Computed values

Crystal	Space group	System	Theory	Remark	Top optical phonon [cm-1]
BaSr<sub>2</sub>Tl<sub>4</sub>O<sub>9</sub>	R32	-	DFT-r2SCAN	without LO-TO splitting	570
YCuOTe	P4/nmm	-	DFT-r2SCAN	without LO-TO splitting	491
GaAlAsSb	Pmc2<sub>1</sub>	-0.5% equibiaxial strain in (100)	DFT-HSE06	without LO-TO splitting	360
La<sub>2</sub>PbTiO<sub>6</sub>	R-3	-	DFT-PBEsol	without LO-TO splitting	641
LiFe2IO6	R3	-	SevenNet-0 (machine-learned potential)	without LO-TO splitting	617
L21 MnFe<sub>2</sub>Si	-	[110], [001] shear strain component = +3.6%	DFT-HSE06	doubtful: the cells may be in different spin or electronic states, so their differences needn't come from the stated change; without LO-TO splitting	319
IrAl<sub>5</sub>	Pmmm	+2.4% biaxial strain in (010), no Poisson relaxation	DFT-r2SCAN	without LO-TO splitting	390
CdAlAsSe	R3m	-	DFT-PBEsol	without LO-TO splitting	339